Relaxed structures from a DFT study of interstitial Cl at the Lomer edge dislocation in Ge (Fd-3m)

They can include metastable forms and reference structures, such as a clean host or a free molecule. Learned potentials proposed many of the starting structures, and made any amorphous part.

The defect in the dipole's cell (ClGe560, charge -3), relaxed in r2SCAN:
561
Lattice="19.962 -20.1924 -2.0262 19.9653 20.1924 1.9898 0 0 16.0607" pbc="T T T"
Ge 20.079 -18.033 -0.016
Ge 22.172 -16.578 -0.018
Ge 18.198 -16.545 -0.015
Ge 20.511 -12.266 -0.017
Ge 24.523 -12.269 -0.02
Ge 16.594 -12.221 -0.016
Ge 12.664 -12.093 -0.012
Ge 10.649 -10.767 -0.011
Ge 14.67 -10.77 -0.014
Ge 18.57 -10.799 -0.016
Ge 22.521 -10.818 -0.019
Ge 26.589 -10.846 -0.023
Ge 8.652 -6.77 -0.009
Ge 12.652 -6.769 -0.013
Ge 16.532 -6.606 -0.014
Ge 20.413 -6.494 -0.018
Ge 24.446 -6.462 -0.02
Ge 32.745 -6.388 -0.001
Ge 28.589 -6.324 -0.04
Ge 10.651 -5.474 -0.011
Ge 6.787 -5.261 -0.009
Ge 14.518 -5.261 -0.013
Ge 18.373 -5.056 -0.015
Ge 22.355 -5.03 -0.018
Ge 26.417 -4.959 0.001
Ge 34.87 -4.976 -0.026
Ge 30.716 -4.878 0.047
Ge 9.399 -1.305 -0.01
Ge 11.892 -1.305 -0.011
Ge 5.634 -0.818 -0.005
Ge 15.65 -0.817 -0.015
Ge 1.62 -0.746 0
Ge 19.653 -0.741 -0.015
Ge 23.644 -0.673 -0.001
Ge 37.534 -0.695 -0.032
Ge 33.44 -0.569 -0.016
Ge 27.582 -0.378 0.108
Ge 19.696 -19.436 1.989
Ge 22.36 -15.15 1.99
Ge 18.382 -15.129 1.993
Ge 20.416 -13.691 1.991
Ge 24.444 -13.729 1.987
Ge 16.526 -13.597 1.991
Ge 10.651 -9.427 1.997
Ge 14.671 -9.427 1.994
Ge 18.571 -9.401 1.992
Ge 22.521 -9.368 1.989
Ge 26.592 -9.346 1.982
Ge 30.618 -9.345 1.98
Ge 8.636 -8.103 1.999
Ge 12.665 -8.103 1.995
Ge 16.598 -7.98 1.994
Ge 20.506 -7.923 1.991
Ge 24.523 -7.92 1.991
Ge 28.601 -7.823 1.982
Ge 10.648 -4.17 1.996
Ge 6.867 -3.896 1.999
Ge 14.429 -3.897 1.995
Ge 18.183 -3.639 1.992
Ge 22.151 -3.604 1.99
Ge 26.232 -3.49 1.992
Ge 34.984 -3.506 1.975
Ge 30.635 -3.218 1.964
Ge 8.874 -2.595 1.998
Ge 12.422 -2.596 1.996
Ge 5.183 -2.215 2.001
Ge 16.11 -2.213 1.992
Ge 20.054 -2.142 1.989
Ge 24.049 -2.098 1.991
Ge 37.165 -2.109 1.971
Ge 33.017 -1.98 1.981
Ge 28.183 -1.948 1.969
Ge 8.276 1.974 2.001
Ge 13.009 1.975 1.994
Ge 4.121 2.117 2.008
Ge 17.161 2.121 1.991
Ge 21.158 2.174 1.994
Ge 36.094 2.218 1.977
Ge 25.066 2.298 2.039
Ge 28.822 2.608 1.982
Ge 32.374 2.567 1.963
Ge 10.642 3.245 1.998
Ge 6.309 3.505 2.003
Ge 14.973 3.507 1.994
Ge 19.067 3.623 1.99
Ge 23.009 3.696 2.005
Ge 26.814 3.913 1.987
Ge 34.385 3.877 1.97
Ge 30.612 4.163 1.976
Ge 8.634 7.825 2
Ge 12.666 7.823 1.996
Ge 16.74 7.921 1.991
Ge 20.743 7.94 1.988
Ge 24.659 7.988 1.985
Ge 28.598 8.103 1.981
Ge 10.651 9.335 1.999
Ge 14.676 9.338 1.997
Ge 18.735 9.379 1.989
Ge 22.685 9.405 1.985
Ge 26.591 9.426 1.983
Ge 24.739 13.587 1.983
Ge 16.857 13.715 1.998
Ge 20.866 13.694 1.988
Ge 22.899 15.135 1.983
Ge 18.932 15.155 1.988
Ge 20.074 -18.035 3.997
Ge 22.17 -16.58 3.995
Ge 18.196 -16.545 3.999
Ge 20.511 -12.266 3.999
Ge 24.524 -12.265 3.994
Ge 16.594 -12.223 4
Ge 12.665 -12.094 4.003
Ge 10.652 -10.766 4.004
Ge 14.671 -10.771 4.002
Ge 18.569 -10.8 3.999
Ge 22.52 -10.817 3.997
Ge 26.589 -10.84 3.992
Ge 8.648 -6.769 4.006
Ge 12.649 -6.769 4.003
Ge 16.531 -6.606 4.001
Ge 20.41 -6.496 3.998
Ge 24.442 -6.455 3.995
Ge 28.567 -6.305 3.986
Ge 32.663 -6.313 3.982
Ge 10.648 -5.473 4.004
Ge 6.781 -5.26 4.007
Ge 14.516 -5.262 4.002
Ge 18.372 -5.057 3.999
Ge 22.352 -5.035 3.997
Ge 26.408 -4.953 3.994
Ge 34.816 -4.962 3.98
Ge 30.61 -4.767 3.975
Ge 9.399 -1.305 4.005
Ge 11.894 -1.306 4.004
Ge 5.63 -0.819 4.01
Ge 15.659 -0.818 4
Ge 1.611 -0.749 4.014
Ge 19.676 -0.745 3.998
Ge 23.696 -0.687 3.999
Ge 37.514 -0.698 3.979
Ge 33.411 -0.559 3.986
Ge 27.795 -0.544 3.989
Ge 7.859 0.56 4.008
Ge 13.429 0.561 4.001
Ge 3.757 0.705 4.014
Ge 17.528 0.71 3.997
Ge 21.548 0.766 3.995
Ge 25.56 0.847 3.998
Ge 35.64 0.825 3.983
Ge 29.351 1.305 3.985
Ge 31.852 1.293 3.983
Ge 10.645 4.777 4.006
Ge 6.452 4.963 4.011
Ge 14.837 4.964 4
Ge 18.891 5.048 3.997
Ge 22.853 5.099 4.007
Ge 34.476 5.247 3.979
Ge 26.738 5.274 3.994
Ge 30.614 5.468 3.985
Ge 8.601 6.315 4.008
Ge 12.688 6.315 4.004
Ge 16.807 6.462 4
Ge 20.822 6.522 4
Ge 24.721 6.615 3.993
Ge 28.614 6.769 3.989
Ge 32.615 6.764 3.984
Ge 14.697 10.82 4.014
Ge 18.747 10.823 3.999
Ge 22.692 10.8 3.993
Ge 26.595 10.768 3.99
Ge 24.669 12.215 3.991
Ge 12.698 12.325 4.031
Ge 16.751 12.263 4.005
Ge 20.759 12.271 3.995
Ge 19.11 16.584 3.997
Ge 23.078 16.552 3.992
Ge 21.202 18.044 3.995
Ge 19.695 -19.436 6.003
Ge 18.381 -15.129 6.007
Ge 22.36 -15.15 6.003
Ge 20.416 -13.691 6.006
Ge 24.444 -13.728 6
Ge 16.526 -13.597 6.011
Ge 10.65 -9.427 6.012
Ge 14.67 -9.427 6.009
Ge 18.569 -9.402 6.007
Ge 22.52 -9.367 6.004
Ge 26.59 -9.341 5.999
Ge 30.61 -9.334 5.993
Ge 8.634 -8.102 6.013
Ge 12.664 -8.103 6.01
Ge 16.597 -7.98 6.008
Ge 20.503 -7.925 6.006
Ge 24.521 -7.918 6.002
Ge 28.594 -7.816 5.996
Ge 10.647 -4.169 6.012
Ge 6.865 -3.895 6.014
Ge 14.431 -3.897 6.01
Ge 18.187 -3.64 6.006
Ge 22.161 -3.604 6.003
Ge 26.263 -3.493 5.999
Ge 34.958 -3.503 5.987
Ge 30.614 -3.239 5.994
Ge 8.872 -2.595 6.013
Ge 12.422 -2.597 6.011
Ge 5.179 -2.215 6.016
Ge 16.113 -2.214 6.008
Ge 20.062 -2.148 6.004
Ge 24.067 -2.101 6.003
Ge 37.148 -2.11 5.983
Ge 28.227 -1.963 5.997
Ge 32.988 -1.974 5.99
Ge 8.276 1.974 6.015
Ge 13.012 1.974 6.008
Ge 4.119 2.115 6.022
Ge 17.167 2.12 6.002
Ge 21.173 2.167 6
Ge 25.112 2.242 5.998
Ge 36.091 2.219 5.99
Ge 28.827 2.598 5.995
Ge 32.381 2.585 5.993
Ge 10.642 3.244 6.012
Ge 6.308 3.505 6.017
Ge 14.977 3.505 6.006
Ge 19.077 3.617 6.002
Ge 23.042 3.667 5.999
Ge 26.819 3.902 5.996
Ge 34.391 3.886 5.992
Ge 30.609 4.163 5.994
Ge 8.631 7.826 6.016
Ge 12.662 7.825 6.012
Ge 16.74 7.918 6.009
Ge 20.74 7.946 6.002
Ge 24.662 7.989 5.998
Ge 28.603 8.104 5.996
Ge 10.646 9.34 6.015
Ge 14.676 9.334 6.018
Ge 18.732 9.381 6.005
Ge 22.686 9.405 6
Ge 26.594 9.426 5.997
Ge 24.732 13.59 5.998
Ge 16.822 13.733 6.006
Ge 20.851 13.699 6.001
Ge 22.888 15.135 5.999
Ge 18.908 15.157 6.002
Ge 20.078 -18.033 8.009
Ge 22.172 -16.578 8.009
Ge 18.197 -16.545 8.013
Ge 20.51 -12.266 8.014
Ge 24.523 -12.266 8.01
Ge 16.594 -12.221 8.018
Ge 12.664 -12.093 8.017
Ge 10.649 -10.768 8.019
Ge 14.67 -10.77 8.016
Ge 18.569 -10.799 8.016
Ge 22.52 -10.818 8.011
Ge 26.589 -10.84 8.005
Ge 8.648 -6.769 8.021
Ge 12.649 -6.769 8.018
Ge 16.53 -6.606 8.016
Ge 20.41 -6.495 8.012
Ge 24.441 -6.455 8.008
Ge 28.566 -6.304 8.008
Ge 32.662 -6.314 7.998
Ge 10.648 -5.473 8.02
Ge 6.781 -5.26 8.021
Ge 14.516 -5.262 8.017
Ge 18.372 -5.057 8.015
Ge 22.351 -5.035 8.011
Ge 26.407 -4.953 8.007
Ge 34.816 -4.962 7.992
Ge 30.61 -4.767 8.012
Ge 9.398 -1.304 8.02
Ge 11.894 -1.305 8.018
Ge 5.629 -0.819 8.024
Ge 15.659 -0.818 8.014
Ge 1.61 -0.749 8.027
Ge 19.677 -0.745 8.01
Ge 23.696 -0.688 8.006
Ge 37.514 -0.699 7.99
Ge 33.41 -0.56 7.996
Ge 27.795 -0.544 8.005
Ge 7.858 0.56 8.022
Ge 13.43 0.561 8.016
Ge 3.757 0.705 8.028
Ge 17.528 0.709 8.009
Ge 21.549 0.766 8.007
Ge 25.56 0.846 7.998
Ge 35.64 0.824 7.995
Ge 29.351 1.306 8.005
Ge 31.851 1.293 8.003
Ge 10.643 4.776 8.019
Ge 6.45 4.962 8.026
Ge 14.837 4.961 8.012
Ge 18.893 5.045 8.007
Ge 22.854 5.097 7.991
Ge 34.476 5.247 8.004
Ge 26.739 5.274 7.999
Ge 30.615 5.467 8.003
Ge 8.599 6.315 8.022
Ge 12.685 6.312 8.016
Ge 16.81 6.454 8.011
Ge 20.824 6.52 8.002
Ge 24.722 6.614 8.002
Ge 28.615 6.769 8.002
Ge 32.615 6.764 8
Ge 14.673 10.845 8.014
Ge 18.738 10.83 8.01
Ge 22.688 10.801 8.006
Ge 26.593 10.769 8.004
Ge 24.665 12.216 8.005
Ge 16.737 12.273 8.011
Ge 20.753 12.273 8.007
Ge 12.665 12.37 8.016
Ge 19.097 16.586 8.01
Ge 23.071 16.552 8.007
Ge 21.193 18.042 8.009
Ge 19.706 -19.431 10.015
Ge 22.358 -15.151 10.019
Ge 18.38 -15.13 10.022
Ge 20.415 -13.692 10.021
Ge 24.443 -13.73 10.015
Ge 16.524 -13.597 10.025
Ge 10.65 -9.428 10.027
Ge 14.671 -9.427 10.024
Ge 18.572 -9.4 10.023
Ge 22.521 -9.368 10.019
Ge 26.592 -9.346 10.015
Ge 30.617 -9.346 10.007
Ge 8.634 -8.103 10.028
Ge 12.664 -8.103 10.025
Ge 16.597 -7.98 10.023
Ge 20.506 -7.922 10.021
Ge 24.522 -7.92 10.015
Ge 28.6 -7.823 10.01
Ge 10.648 -4.17 10.027
Ge 6.867 -3.896 10.029
Ge 14.429 -3.897 10.024
Ge 18.182 -3.639 10.021
Ge 22.15 -3.604 10.016
Ge 26.231 -3.489 10.007
Ge 34.983 -3.508 9.999
Ge 30.633 -3.217 10.026
Ge 8.873 -2.595 10.027
Ge 12.421 -2.596 10.026
Ge 5.182 -2.215 10.031
Ge 16.11 -2.213 10.023
Ge 20.054 -2.142 10.019
Ge 24.047 -2.097 10.016
Ge 37.164 -2.11 9.996
Ge 33.016 -1.98 10
Ge 28.181 -1.948 10.025
Ge 8.276 1.974 10.03
Ge 13.008 1.974 10.022
Ge 4.12 2.117 10.036
Ge 17.161 2.12 10.015
Ge 21.159 2.171 10.008
Ge 36.094 2.219 10.002
Ge 25.066 2.298 9.957
Ge 28.822 2.607 10.009
Ge 32.374 2.567 10.023
Ge 10.641 3.244 10.026
Ge 6.308 3.505 10.032
Ge 14.972 3.505 10.021
Ge 19.068 3.619 10.016
Ge 23.009 3.695 9.994
Ge 26.814 3.912 10.006
Ge 34.384 3.877 10.013
Ge 30.612 4.163 10.012
Ge 8.631 7.827 10.028
Ge 12.661 7.825 10.022
Ge 16.739 7.918 10.012
Ge 20.743 7.939 10.01
Ge 24.659 7.987 10.009
Ge 28.598 8.102 10.01
Ge 10.646 9.341 10.023
Ge 14.675 9.335 10.01
Ge 18.734 9.377 10.011
Ge 22.685 9.404 10.011
Ge 26.591 9.426 10.011
Ge 24.732 13.589 10.012
Ge 16.823 13.733 10.019
Ge 20.851 13.699 10.015
Ge 22.888 15.135 10.014
Ge 18.908 15.156 10.016
Ge 30.713 -4.878 11.94
Ge 27.58 -0.378 11.887
Ge 20.075 -18.034 12.027
Ge 22.17 -16.579 12.026
Ge 18.195 -16.544 12.03
Ge 20.51 -12.266 12.029
Ge 24.522 -12.269 12.025
Ge 16.595 -12.22 12.031
Ge 12.664 -12.092 12.033
Ge 10.648 -10.767 12.034
Ge 14.67 -10.77 12.032
Ge 18.57 -10.798 12.03
Ge 22.521 -10.818 12.027
Ge 26.589 -10.846 12.02
Ge 8.651 -6.77 12.036
Ge 12.652 -6.769 12.032
Ge 16.532 -6.606 12.03
Ge 20.413 -6.494 12.028
Ge 24.446 -6.462 12.024
Ge 32.741 -6.386 11.982
Ge 28.588 -6.324 12.033
Ge 10.65 -5.473 12.035
Ge 6.786 -5.261 12.037
Ge 14.517 -5.261 12.032
Ge 18.372 -5.056 12.029
Ge 22.355 -5.031 12.027
Ge 26.416 -4.958 12
Ge 34.866 -4.977 11.998
Ge 9.399 -1.305 12.035
Ge 11.892 -1.306 12.034
Ge 5.635 -0.818 12.038
Ge 15.649 -0.817 12.029
Ge 1.62 -0.746 12.04
Ge 19.651 -0.742 12.024
Ge 23.643 -0.673 12.007
Ge 37.534 -0.695 11.999
Ge 33.44 -0.569 11.998
Ge 7.861 0.56 12.037
Ge 13.423 0.563 12.031
Ge 3.763 0.707 12.043
Ge 17.513 0.713 12.025
Ge 21.511 0.777 12.022
Ge 35.654 0.826 12.01
Ge 25.424 0.948 11.967
Ge 29.314 1.315 12.026
Ge 31.832 1.256 12.026
Ge 10.644 4.777 12.034
Ge 6.451 4.962 12.041
Ge 14.836 4.964 12.026
Ge 18.889 5.048 12.021
Ge 22.854 5.093 12.014
Ge 34.473 5.248 12.017
Ge 26.73 5.274 12.015
Ge 30.61 5.472 12.017
Ge 8.601 6.315 12.036
Ge 12.687 6.315 12.029
Ge 16.806 6.462 12.023
Ge 20.823 6.519 12.019
Ge 24.716 6.617 12.017
Ge 28.608 6.769 12.018
Ge 32.612 6.765 12.015
Ge 14.696 10.82 12.015
Ge 18.749 10.82 12.019
Ge 22.692 10.798 12.019
Ge 26.593 10.768 12.019
Ge 24.668 12.215 12.019
Ge 12.696 12.325 12.002
Ge 16.751 12.261 12.017
Ge 20.759 12.27 12.019
Ge 19.109 16.584 12.025
Ge 23.077 16.552 12.022
Ge 21.201 18.044 12.023
Ge 19.705 -19.431 14.037
Ge 22.358 -15.151 14.035
Ge 18.38 -15.13 14.038
Ge 20.415 -13.692 14.036
Ge 24.443 -13.73 14.031
Ge 16.525 -13.597 14.037
Ge 10.65 -9.428 14.042
Ge 14.672 -9.426 14.039
Ge 18.572 -9.4 14.037
Ge 22.522 -9.367 14.034
Ge 26.591 -9.353 14.029
Ge 30.626 -9.35 14.023
Ge 8.635 -8.103 14.044
Ge 12.665 -8.103 14.04
Ge 16.598 -7.979 14.039
Ge 20.507 -7.923 14.036
Ge 24.527 -7.922 14.033
Ge 28.605 -7.843 14.027
Ge 10.65 -4.17 14.042
Ge 6.875 -3.897 14.044
Ge 14.427 -3.897 14.04
Ge 31.32 -3.662 14.023
Ge 18.169 -3.64 14.037
Ge 22.112 -3.603 14.033
Ge 26.11 -3.559 14.03
Ge 35.172 -3.554 14.017
Ge 8.878 -2.596 14.043
Ge 12.421 -2.596 14.042
Ge 5.197 -2.214 14.046
Ge 16.102 -2.211 14.038
Ge 20.03 -2.139 14.035
Ge 23.981 -2.067 14.034
Ge 37.262 -2.106 14.013
Ge 33.292 -2.016 14.02
Cl 29.886 -1.79 14.025
Ge 27.489 -1.564 14.028
Ge 8.276 1.974 14.046
Ge 13.007 1.976 14.039
Ge 17.157 2.124 14.033
Ge 21.152 2.177 14.031
Ge 36.09 2.219 14.02
Ge 25.064 2.283 14.028
Ge 28.807 2.62 14.026
Ge 32.361 2.568 14.023
Ge 10.641 3.245 14.042
Ge 6.309 3.505 14.048
Ge 14.971 3.509 14.036
Ge 19.062 3.625 14.032
Ge 23.009 3.692 14.029
Ge 26.797 3.915 14.027
Ge 34.377 3.874 14.022
Ge 30.604 4.167 14.024
Ge 8.634 7.824 14.044
Ge 12.667 7.822 14.039
Ge 16.74 7.919 14.032
Ge 20.744 7.937 14.029
Ge 24.658 7.986 14.027
Ge 28.597 8.103 14.026
Ge 10.651 9.334 14.04
Ge 14.677 9.337 14.033
Ge 18.736 9.377 14.03
Ge 22.685 9.405 14.028
Ge 26.59 9.426 14.027
Ge 24.739 13.587 14.027
Ge 16.856 13.714 14.026
Ge 20.865 13.694 14.028
Ge 22.898 15.135 14.029
Ge 18.93 15.154 14.031
Ge 4.12 2.117 14.052
Ge 13.424 0.563 16.047
Ge 17.514 0.714 16.042
Ge 21.513 0.779 16.042
Ge 35.654 0.826 16.029
Ge 29.315 1.315 16.025
Ge 31.832 1.256 16.021
Ge 14.837 4.963 16.045
Ge 18.889 5.05 16.041
Ge 22.854 5.093 16.044
Ge 34.473 5.248 16.026
Ge 26.73 5.274 16.038
Ge 30.61 5.472 16.032
Ge 12.687 6.313 16.048
Ge 16.805 6.463 16.043
Ge 20.823 6.519 16.041
Ge 24.716 6.617 16.038
Ge 28.608 6.769 16.034
Ge 32.612 6.766 16.03
Ge 14.696 10.824 16.045
Ge 18.749 10.823 16.04
Ge 22.693 10.798 16.037
Ge 26.594 10.768 16.035
Ge 24.668 12.216 16.036
Ge 12.697 12.337 16.047
Ge 16.752 12.266 16.042
Ge 20.76 12.272 16.038
Ge 19.175 16.577 16.04
Ge 23.102 16.551 16.037
Ge 21.238 18.044 16.039
Ge 7.861 0.561 16.054
Ge 3.762 0.707 16.06
Ge 25.426 0.947 16.09
Ge 10.644 4.777 16.051
Ge 6.451 4.961 16.057
Ge 8.601 6.314 16.053
